Relaxed structures from a DFT study of the reaction C3H7* → H* + C3H6(g) (β-hydride elimination; the group's β H atom goes to a surface Ge atom that is two bonds from its site) at the two atoms of one dimer (Ge-C3H7 and Ge-H) on otherwise clean Ge(001)-2×1

They can include metastable forms and reference structures, such as a clean host or a free molecule. Learned potentials proposed many of the starting structures, and made any amorphous part.

A slab (C3Ge112H40), relaxed in r2SCAN+rVV10 with the first 64 atoms held:
155
Lattice="16.001 0 0 0 16.001 0 0 0 25" pbc="T T F"
H 2 0.829 6
H 6 0.829 6
H 10.001 0.829 6
H 14.001 0.829 6
H 2 3.171 6
H 6 3.171 6
H 10.001 3.171 6
H 14.001 3.171 6
H 2 4.829 6
H 6 4.829 6
H 10.001 4.829 6
H 14.001 4.829 6
H 2 7.171 6
H 6 7.171 6
H 10.001 7.171 6
H 14.001 7.171 6
H 2 8.83 6
H 6 8.83 6
H 10.001 8.83 6
H 14.001 8.83 6
H 2 11.172 6
H 6 11.172 6
H 10.001 11.172 6
H 14.001 11.172 6
H 2 12.83 6
H 6 12.83 6
H 10.001 12.83 6
H 14.001 12.83 6
H 2 15.172 6
H 6 15.172 6
H 10.001 15.172 6
H 14.001 15.172 6
Ge 2 2 7
Ge 6 2 7
Ge 10.001 2 7
Ge 14.001 2 7
Ge 2 6 7
Ge 6 6 7
Ge 10.001 6 7
Ge 14.001 6 7
Ge 2 10.001 7
Ge 6 10.001 7
Ge 10.001 10.001 7
Ge 14.001 10.001 7
Ge 2 14.001 7
Ge 6 14.001 7
Ge 10.001 14.001 7
Ge 14.001 14.001 7
Ge 0 2 8.414
Ge 4 2 8.414
Ge 8.001 2 8.414
Ge 12.001 2 8.414
Ge 0 6 8.414
Ge 4 6 8.414
Ge 8.001 6 8.414
Ge 12.001 6 8.414
Ge 0 10.001 8.414
Ge 4 10.001 8.414
Ge 8.001 10.001 8.414
Ge 12.001 10.001 8.414
Ge 0 14.001 8.414
Ge 4 14.001 8.414
Ge 8.001 14.001 8.414
Ge 12.001 14.001 8.414
Ge 4.015 0 9.827
Ge 7.94 0 9.825
Ge 12.013 0 9.827
Ge 15.938 0 9.824
Ge 4.058 3.999 9.821
Ge 7.987 3.998 9.82
Ge 12.061 3.999 9.824
Ge 15.981 4.001 9.826
Ge 4.012 8 9.824
Ge 7.951 8 9.821
Ge 12.022 8 9.822
Ge 15.935 8.001 9.826
Ge 4.058 12.002 9.821
Ge 7.987 12.003 9.821
Ge 12.061 12.002 9.824
Ge 15.982 12.001 9.826
Ge 1.969 0.001 11.146
Ge 2.028 4.003 11.142
Ge 10.026 4.002 11.141
Ge 1.967 8.001 11.145
Ge 9.981 8 11.142
Ge 2.028 12.003 11.142
Ge 10.027 12 11.142
Ge 9.968 0 11.153
Ge 5.974 -0.001 11.332
Ge 13.972 0 11.333
Ge 6.028 3.993 11.319
Ge 14.026 4.007 11.336
Ge 5.98 7.999 11.315
Ge 13.973 8 11.339
Ge 6.027 12.006 11.319
Ge 14.026 11.993 11.336
Ge 2.002 2.004 12.531
Ge 10.006 2.006 12.536
Ge 2.001 6 12.535
Ge 10.047 5.994 12.513
Ge 2.001 10.004 12.531
Ge 10.046 10.006 12.512
Ge 2.002 14.001 12.535
Ge 10.006 13.998 12.539
Ge 6.002 2.001 12.793
Ge 14.003 2.002 12.791
Ge 5.991 5.997 12.767
Ge 13.984 5.999 12.807
Ge 5.99 10.002 12.768
Ge 13.984 10 12.809
Ge 6.003 13.998 12.792
Ge 14.004 13.998 12.791
Ge 0.091 1.873 14.128
Ge 8.091 1.86 14.133
Ge 3.914 2.13 14.127
Ge 11.918 2.13 14.133
Ge 3.916 5.871 14.127
Ge 11.883 5.913 14.129
Ge 8.104 6.035 14.056
Ge 0.084 6.128 14.127
Ge 0.086 9.869 14.126
Ge 8.104 9.961 14.055
Ge 3.912 10.128 14.122
Ge 11.882 10.086 14.129
Ge 3.917 13.869 14.13
Ge 11.921 13.87 14.136
Ge 0.09 14.124 14.131
Ge 8.09 14.136 14.134
Ge 11.017 -0.001 14.917
Ge 0.991 4.003 14.919
Ge 9.041 3.959 14.931
Ge 3.013 7.998 14.916
Ge 0.991 11.993 14.921
Ge 9.041 12.037 14.931
Ge 3.015 15.999 14.915
Ge 11.317 8 15.307
Ge 8.819 7.998 15.357
Ge 0.626 -0.001 15.74
Ge 3.386 4.001 15.744
Ge 11.421 4.018 15.736
Ge 0.627 7.998 15.739
Ge 3.387 11.995 15.744
Ge 11.42 11.98 15.736
Ge 8.628 15.999 15.744
H 6.052 8.762 16.194
H 6.105 7.019 16.335
H 11.795 8.001 16.772
C 6.355 7.947 16.864
C 7.863 8.008 17.088
H 8.148 8.921 17.618
H 8.214 7.156 17.678
H 4.474 7.981 17.947
C 5.547 8.032 18.153
H 5.741 8.97 18.677
H 5.795 7.21 18.828

A slab (C3Ge112H40), relaxed in r2SCAN+rVV10 with the first 64 atoms held:
155
Lattice="16.001 0 0 0 16.001 0 0 0 27.5" pbc="T T F"
H 2 0.829 6
H 6 0.829 6
H 10.001 0.829 6
H 14.001 0.829 6
H 2 3.171 6
H 6 3.171 6
H 10.001 3.171 6
H 14.001 3.171 6
H 2 4.829 6
H 6 4.829 6
H 10.001 4.829 6
H 14.001 4.829 6
H 2 7.171 6
H 6 7.171 6
H 10.001 7.171 6
H 14.001 7.171 6
H 2 8.83 6
H 6 8.83 6
H 10.001 8.83 6
H 14.001 8.83 6
H 2 11.172 6
H 6 11.172 6
H 10.001 11.172 6
H 14.001 11.172 6
H 2 12.83 6
H 6 12.83 6
H 10.001 12.83 6
H 14.001 12.83 6
H 2 15.172 6
H 6 15.172 6
H 10.001 15.172 6
H 14.001 15.172 6
Ge 2 2 7
Ge 6 2 7
Ge 10.001 2 7
Ge 14.001 2 7
Ge 2 6 7
Ge 6 6 7
Ge 10.001 6 7
Ge 14.001 6 7
Ge 2 10.001 7
Ge 6 10.001 7
Ge 10.001 10.001 7
Ge 14.001 10.001 7
Ge 2 14.001 7
Ge 6 14.001 7
Ge 10.001 14.001 7
Ge 14.001 14.001 7
Ge 0 2 8.414
Ge 4 2 8.414
Ge 8.001 2 8.414
Ge 12.001 2 8.414
Ge 0 6 8.414
Ge 4 6 8.414
Ge 8.001 6 8.414
Ge 12.001 6 8.414
Ge 0 10.001 8.414
Ge 4 10.001 8.414
Ge 8.001 10.001 8.414
Ge 12.001 10.001 8.414
Ge 0 14.001 8.414
Ge 4 14.001 8.414
Ge 8.001 14.001 8.414
Ge 12.001 14.001 8.414
Ge 4.015 0 9.827
Ge 7.939 0 9.825
Ge 12.012 0 9.828
Ge 15.937 0 9.824
Ge 4.059 3.999 9.821
Ge 7.988 3.998 9.82
Ge 12.062 3.999 9.824
Ge 15.982 4.001 9.826
Ge 4.012 8 9.824
Ge 7.951 8 9.82
Ge 12.023 8 9.822
Ge 15.935 8.001 9.826
Ge 4.059 12.002 9.821
Ge 7.988 12.004 9.821
Ge 12.062 12.002 9.824
Ge 15.983 12.001 9.826
Ge 1.968 0.002 11.145
Ge 2.03 4.002 11.143
Ge 10.027 4.002 11.142
Ge 1.966 8.001 11.145
Ge 9.981 8 11.14
Ge 2.03 12.003 11.143
Ge 10.028 12 11.143
Ge 9.966 0 11.153
Ge 5.974 0 11.332
Ge 13.971 0 11.332
Ge 6.029 3.993 11.319
Ge 14.027 4.007 11.336
Ge 5.98 8 11.315
Ge 13.973 8 11.34
Ge 6.029 12.007 11.319
Ge 14.027 11.993 11.336
Ge 2.003 2.003 12.533
Ge 10.008 2.005 12.537
Ge 2.001 6 12.536
Ge 10.049 5.996 12.511
Ge 2.001 10.004 12.531
Ge 10.048 10.005 12.51
Ge 2.003 14.002 12.535
Ge 10.008 13.997 12.541
Ge 6.003 2.001 12.793
Ge 14.006 2.002 12.792
Ge 5.993 5.997 12.768
Ge 13.985 6 12.808
Ge 5.992 10.002 12.768
Ge 13.985 10 12.809
Ge 6.004 13.998 12.792
Ge 14.005 13.998 12.791
Ge 0.092 1.872 14.13
Ge 8.091 1.858 14.134
Ge 3.915 2.129 14.128
Ge 11.921 2.13 14.134
Ge 3.917 5.869 14.126
Ge 11.884 5.915 14.129
Ge 8.107 6.035 14.055
Ge 0.085 6.129 14.129
Ge 0.086 9.868 14.127
Ge 8.106 9.962 14.054
Ge 3.914 10.128 14.123
Ge 11.883 10.086 14.129
Ge 3.918 13.868 14.131
Ge 11.923 13.87 14.137
Ge 0.091 14.126 14.13
Ge 8.089 14.139 14.137
Ge 11.021 -0.001 14.92
Ge 0.99 4.002 14.92
Ge 9.043 3.958 14.925
Ge 3.017 7.998 14.915
Ge 0.989 11.995 14.917
Ge 9.042 12.039 14.927
Ge 3.016 15.998 14.915
Ge 11.318 8.001 15.308
Ge 8.82 7.998 15.356
Ge 8.629 -0.001 15.748
Ge 3.386 4 15.744
Ge 11.421 4.019 15.735
Ge 0.629 7.999 15.742
Ge 3.385 11.995 15.743
Ge 11.42 11.98 15.735
Ge 0.627 15.999 15.741
H 6.055 8.776 16.221
H 6.105 7.03 16.34
H 11.794 8.002 16.774
C 6.363 7.952 16.878
C 7.871 8.009 17.09
H 8.165 8.919 17.621
H 8.224 7.154 17.675
H 4.492 7.968 17.981
C 5.567 8.019 18.175
H 5.764 8.952 18.708
H 5.824 7.191 18.839

A slab (Ge112H34), relaxed in r2SCAN+rVV10 with the first 64 atoms held:
146
Lattice="16.001 0 0 0 16.001 0 0 0 27.5" pbc="T T F"
H 2 0.829 6
H 6 0.829 6
H 10.001 0.829 6
H 14.001 0.829 6
H 2 3.171 6
H 6 3.171 6
H 10.001 3.171 6
H 14.001 3.171 6
H 2 4.829 6
H 6 4.829 6
H 10.001 4.829 6
H 14.001 4.829 6
H 2 7.171 6
H 6 7.171 6
H 10.001 7.171 6
H 14.001 7.171 6
H 2 8.83 6
H 6 8.83 6
H 10.001 8.83 6
H 14.001 8.83 6
H 2 11.172 6
H 6 11.172 6
H 10.001 11.172 6
H 14.001 11.172 6
H 2 12.83 6
H 6 12.83 6
H 10.001 12.83 6
H 14.001 12.83 6
H 2 15.172 6
H 6 15.172 6
H 10.001 15.172 6
H 14.001 15.172 6
Ge 2 2 7
Ge 6 2 7
Ge 10.001 2 7
Ge 14.001 2 7
Ge 2 6 7
Ge 6 6 7
Ge 10.001 6 7
Ge 14.001 6 7
Ge 2 10.001 7
Ge 6 10.001 7
Ge 10.001 10.001 7
Ge 14.001 10.001 7
Ge 2 14.001 7
Ge 6 14.001 7
Ge 10.001 14.001 7
Ge 14.001 14.001 7
Ge 0 2 8.414
Ge 4 2 8.414
Ge 8.001 2 8.414
Ge 12.001 2 8.414
Ge 0 6 8.414
Ge 4 6 8.414
Ge 8.001 6 8.414
Ge 12.001 6 8.414
Ge 0 10.001 8.414
Ge 4 10.001 8.414
Ge 8.001 10.001 8.414
Ge 12.001 10.001 8.414
Ge 0 14.001 8.414
Ge 4 14.001 8.414
Ge 8.001 14.001 8.414
Ge 12.001 14.001 8.414
Ge 7.946 0 9.831
Ge 12.012 0.004 9.829
Ge 15.937 -0.001 9.824
Ge 4.05 3.997 9.815
Ge 7.98 4 9.817
Ge 12.057 4.003 9.826
Ge 15.981 3.999 9.821
Ge 4.015 8.001 9.822
Ge 7.96 8.002 9.823
Ge 12.038 8 9.814
Ge 15.942 8.001 9.824
Ge 4.055 12.004 9.819
Ge 7.984 12.002 9.824
Ge 12.05 11.994 9.834
Ge 15.981 12.002 9.825
Ge 4.02 15.999 9.831
Ge 2.025 3.998 11.141
Ge 10.014 4.002 11.145
Ge 1.972 8.003 11.146
Ge 10.003 8.022 11.134
Ge 2.028 12.005 11.142
Ge 1.968 15.997 11.144
Ge 10.01 12.017 11.165
Ge 9.975 15.997 11.163
Ge 6.018 3.977 11.309
Ge 14.029 3.997 11.329
Ge 5.986 8.008 11.312
Ge 13.981 8.007 11.336
Ge 6.02 12.023 11.318
Ge 14.027 12.002 11.33
Ge 5.981 15.984 11.341
Ge 13.971 15.994 11.33
Ge 2 1.999 12.53
Ge 10.014 2.011 12.547
Ge 2.002 5.998 12.529
Ge 10.082 6.022 12.504
Ge 2.001 10.005 12.532
Ge 10.066 9.995 12.539
Ge 2 14.001 12.541
Ge 9.979 14.013 12.56
Ge 5.955 5.989 12.738
Ge 5.995 1.993 12.792
Ge 14.004 1.995 12.788
Ge 14.01 5.994 12.784
Ge 5.977 10.011 12.758
Ge 13.99 10.011 12.798
Ge 6.032 13.994 12.824
Ge 13.98 13.999 12.795
Ge 8.059 5.94 14.039
Ge 8.078 1.817 14.139
Ge 0.088 1.864 14.127
Ge 3.908 2.12 14.127
Ge 11.924 2.103 14.14
Ge 3.907 5.863 14.132
Ge 11.928 5.882 14.119
Ge 0.093 6.126 14.122
Ge 0.085 9.875 14.119
Ge 3.912 10.141 14.129
Ge 8.076 10.125 14.062
Ge 11.914 10.158 14.147
Ge 11.904 13.826 14.143
Ge 3.923 13.864 14.129
Ge 0.075 14.126 14.125
Ge 8.134 14.049 14.153
Ge 9.089 3.894 14.918
Ge 0.986 3.994 14.913
Ge 3.021 8.004 14.905
Ge 8.943 8.024 14.881
Ge 0.982 12.002 14.917
Ge 3.012 15.988 14.915
Ge 11.01 15.965 14.904
Ge 11.423 8.007 15.245
Ge 8.882 12.042 15.385
Ge 3.378 3.989 15.746
Ge 11.459 4.005 15.74
Ge 0.632 8.002 15.73
Ge 3.375 12.005 15.749
Ge 0.621 15.994 15.739
Ge 8.63 15.954 15.725
Ge 11.421 11.99 15.813
H 8.112 11.95 16.721
H 11.622 7.98 16.772

A slab (Ge112H36), relaxed in r2SCAN+rVV10 with the first 64 atoms held:
148
Lattice="16.001 0 0 0 16.001 0 0 0 27.5" pbc="T T F"
H 2 0.829 6
H 6 0.829 6
H 10.001 0.829 6
H 14.001 0.829 6
H 2 3.171 6
H 6 3.171 6
H 10.001 3.171 6
H 14.001 3.171 6
H 2 4.829 6
H 6 4.829 6
H 10.001 4.829 6
H 14.001 4.829 6
H 2 7.171 6
H 6 7.171 6
H 10.001 7.171 6
H 14.001 7.171 6
H 2 8.83 6
H 6 8.83 6
H 10.001 8.83 6
H 14.001 8.83 6
H 2 11.172 6
H 6 11.172 6
H 10.001 11.172 6
H 14.001 11.172 6
H 2 12.83 6
H 6 12.83 6
H 10.001 12.83 6
H 14.001 12.83 6
H 2 15.172 6
H 6 15.172 6
H 10.001 15.172 6
H 14.001 15.172 6
Ge 2 2 7
Ge 6 2 7
Ge 10.001 2 7
Ge 14.001 2 7
Ge 2 6 7
Ge 6 6 7
Ge 10.001 6 7
Ge 14.001 6 7
Ge 2 10.001 7
Ge 6 10.001 7
Ge 10.001 10.001 7
Ge 14.001 10.001 7
Ge 2 14.001 7
Ge 6 14.001 7
Ge 10.001 14.001 7
Ge 14.001 14.001 7
Ge 0 2 8.414
Ge 4 2 8.414
Ge 8.001 2 8.414
Ge 12.001 2 8.414
Ge 0 6 8.414
Ge 4 6 8.414
Ge 8.001 6 8.414
Ge 12.001 6 8.414
Ge 0 10.001 8.414
Ge 4 10.001 8.414
Ge 8.001 10.001 8.414
Ge 12.001 10.001 8.414
Ge 0 14.001 8.414
Ge 4 14.001 8.414
Ge 8.001 14.001 8.414
Ge 12.001 14.001 8.414
Ge 4.02 -0.001 9.828
Ge 7.943 0.001 9.825
Ge 12.015 0.003 9.822
Ge 15.943 0.001 9.822
Ge 4.059 3.999 9.821
Ge 7.987 3.997 9.82
Ge 12.06 3.999 9.824
Ge 15.982 4.001 9.828
Ge 4.016 8.001 9.827
Ge 7.953 8.001 9.823
Ge 12.021 7.998 9.82
Ge 15.941 8 9.824
Ge 4.061 12.002 9.824
Ge 7.981 12.003 9.819
Ge 12.048 12 9.823
Ge 15.986 12.001 9.827
Ge 1.972 0.001 11.144
Ge 2.03 4.002 11.144
Ge 10.026 4.002 11.144
Ge 1.97 8.002 11.147
Ge 9.985 8.004 11.144
Ge 2.031 12.005 11.147
Ge 10.017 12 11.143
Ge 9.975 15.999 11.148
Ge 13.974 0.007 11.322
Ge 6.029 3.992 11.321
Ge 14.024 4.007 11.337
Ge 5.984 8.006 11.322
Ge 13.975 7.994 11.329
Ge 6.027 12.007 11.328
Ge 14.018 11.995 11.323
Ge 5.979 15.993 11.337
Ge 2.001 2.002 12.531
Ge 10.005 2.002 12.538
Ge 2 6.001 12.537
Ge 10.039 5.996 12.513
Ge 1.999 10.004 12.536
Ge 10.001 10.003 12.507
Ge 2.001 14.005 12.538
Ge 9.965 14.004 12.516
Ge 5.999 1.998 12.793
Ge 14.006 2.001 12.793
Ge 5.988 5.997 12.768
Ge 13.985 6.001 12.807
Ge 5.999 10.003 12.785
Ge 14.003 9.999 12.786
Ge 6.018 13.999 12.807
Ge 14.015 14.003 12.771
Ge 0.091 1.869 14.13
Ge 8.086 1.854 14.138
Ge 3.911 2.125 14.127
Ge 11.92 2.145 14.139
Ge 3.916 5.867 14.131
Ge 11.879 5.91 14.123
Ge 8.097 6.024 14.063
Ge 0.083 6.129 14.128
Ge 0.086 9.868 14.132
Ge 8.119 10.006 14.064
Ge 11.883 9.997 14.064
Ge 3.915 10.132 14.13
Ge 3.92 13.867 14.129
Ge 11.906 13.977 14.068
Ge 0.088 14.129 14.133
Ge 8.124 14.09 14.124
Ge 10.96 0.049 14.936
Ge 0.986 4.001 14.916
Ge 9.042 3.951 14.935
Ge 3.018 8 14.912
Ge 0.983 11.997 14.92
Ge 3.015 15.993 14.917
Ge 8.789 8.01 15.325
Ge 11.282 7.976 15.31
Ge 8.719 12.025 15.316
Ge 11.214 11.991 15.329
Ge 0.623 0 15.746
Ge 3.379 3.995 15.744
Ge 11.425 4.027 15.741
Ge 0.629 7.995 15.743
Ge 3.375 12.001 15.745
Ge 8.58 15.974 15.74
H 8.228 7.986 16.757
H 11.779 8.016 16.766
H 8.22 11.985 16.771
H 11.78 12.014 16.759

A slab (Ge112H34), relaxed in r2SCAN+rVV10 with the first 64 atoms held:
146
Lattice="16.001 0 0 0 16.001 0 0 0 27.5" pbc="T T F"
H 2 0.829 6
H 6 0.829 6
H 10.001 0.829 6
H 14.001 0.829 6
H 2 3.171 6
H 6 3.171 6
H 10.001 3.171 6
H 14.001 3.171 6
H 2 4.829 6
H 6 4.829 6
H 10.001 4.829 6
H 14.001 4.829 6
H 2 7.171 6
H 6 7.171 6
H 10.001 7.171 6
H 14.001 7.171 6
H 2 8.83 6
H 6 8.83 6
H 10.001 8.83 6
H 14.001 8.83 6
H 2 11.172 6
H 6 11.172 6
H 10.001 11.172 6
H 14.001 11.172 6
H 2 12.83 6
H 6 12.83 6
H 10.001 12.83 6
H 14.001 12.83 6
H 2 15.172 6
H 6 15.172 6
H 10.001 15.172 6
H 14.001 15.172 6
Ge 2 2 7
Ge 6 2 7
Ge 10.001 2 7
Ge 14.001 2 7
Ge 2 6 7
Ge 6 6 7
Ge 10.001 6 7
Ge 14.001 6 7
Ge 2 10.001 7
Ge 6 10.001 7
Ge 10.001 10.001 7
Ge 14.001 10.001 7
Ge 2 14.001 7
Ge 6 14.001 7
Ge 10.001 14.001 7
Ge 14.001 14.001 7
Ge 0 2 8.414
Ge 4 2 8.414
Ge 8.001 2 8.414
Ge 12.001 2 8.414
Ge 0 6 8.414
Ge 4 6 8.414
Ge 8.001 6 8.414
Ge 12.001 6 8.414
Ge 0 10.001 8.414
Ge 4 10.001 8.414
Ge 8.001 10.001 8.414
Ge 12.001 10.001 8.414
Ge 0 14.001 8.414
Ge 4 14.001 8.414
Ge 8.001 14.001 8.414
Ge 12.001 14.001 8.414
Ge 4.019 0 9.826
Ge 7.943 0 9.825
Ge 12.015 0.002 9.822
Ge 15.942 0.001 9.821
Ge 4.059 3.999 9.821
Ge 7.988 3.998 9.822
Ge 12.058 4 9.825
Ge 15.982 4.001 9.826
Ge 4.016 8 9.825
Ge 7.954 8.002 9.826
Ge 12.019 7.999 9.823
Ge 15.94 8 9.823
Ge 4.061 12.002 9.822
Ge 7.982 12.002 9.822
Ge 12.047 12 9.825
Ge 15.986 12.001 9.824
Ge 1.97 0 11.143
Ge 9.977 -0.001 11.148
Ge 2.03 4.001 11.142
Ge 10.025 4.003 11.15
Ge 1.97 8 11.144
Ge 2.03 12.002 11.144
Ge 9.986 7.999 11.154
Ge 10.015 11.998 11.153
Ge 13.973 0.01 11.321
Ge 6.028 3.992 11.32
Ge 14.025 4.006 11.333
Ge 5.98 8.003 11.321
Ge 13.975 7.992 11.329
Ge 6.025 12.009 11.328
Ge 14.021 11.998 11.32
Ge 5.976 15.997 11.333
Ge 2 2.001 12.53
Ge 9.999 2.001 12.539
Ge 2 6 12.535
Ge 10.045 5.998 12.529
Ge 2 10.001 12.533
Ge 9.997 9.999 12.528
Ge 2 14.002 12.535
Ge 9.953 14.002 12.523
Ge 5.999 1.999 12.792
Ge 14.002 2.002 12.792
Ge 5.987 5.996 12.769
Ge 13.986 5.997 12.804
Ge 5.992 10 12.78
Ge 14.009 10.002 12.78
Ge 6.013 14.004 12.803
Ge 14.017 14.004 12.768
Ge 0.089 1.872 14.127
Ge 8.083 1.855 14.137
Ge 3.911 2.129 14.126
Ge 11.918 2.15 14.136
Ge 3.914 5.869 14.129
Ge 11.891 5.901 14.129
Ge 8.087 6.039 14.077
Ge 0.083 6.13 14.124
Ge 0.087 9.868 14.127
Ge 8.095 9.995 14.081
Ge 11.905 10.001 14.078
Ge 3.913 10.133 14.127
Ge 3.917 13.871 14.126
Ge 11.914 13.972 14.072
Ge 0.087 14.132 14.13
Ge 8.109 14.104 14.127
Ge 10.964 0.049 14.926
Ge 0.987 4.003 14.913
Ge 9.033 3.957 14.926
Ge 3.017 8.001 14.913
Ge 0.983 11.999 14.913
Ge 3.014 15.998 14.914
Ge 11.303 7.971 15.311
Ge 8.692 12.031 15.306
Ge 8.787 8.01 15.369
Ge 11.21 11.994 15.353
Ge 0.622 0.003 15.743
Ge 3.379 3.998 15.742
Ge 11.415 4.022 15.742
Ge 0.626 7.996 15.739
Ge 3.375 12.004 15.74
Ge 8.584 15.982 15.742
H 11.823 8.011 16.758
H 8.187 11.997 16.76
